Computed values

- ScYSe₂ (R3m, no. 160): DFT-r2SCAN width of the hyperbolic range of photon energy 0.00 eV, chroma C* 34, lightness L* 65, redness a* 12, yellowness b* 32, least plasma energy over polarisations 1.46 eV
- CsCl-type GaCo: DFT-r2SCAN width of the hyperbolic range of photon energy 0.00 eV, chroma C* 6, lightness L* 74, redness a* 0.00, yellowness b* 6, least plasma energy over polarisations 3.57 eV
- Sn₄Sr (Cmcm, no. 63): DFT-r2SCAN width of the hyperbolic range of photon energy 0.00 eV, chroma C* 3, lightness L* 89, redness a* 0.00, yellowness b* 3, least plasma energy over polarisations 4.84 eV
- Sn₅Au₂Cu₂ (R3m, no. 160): r2SCAN+rVV10 width of the hyperbolic range of photon energy 0.00 eV, chroma C* 2, lightness L* 92, redness a* -2, yellowness b* -1, least plasma energy over polarisations 7.10 eV